Computed values

A neutral Zr vacancy (V_Zr) in D023-ZrGa3 (space group I4/mmm, #139) (Zr-rich) was studied in r2SCAN meta-GGA, where its E_form equals 2.46 eV.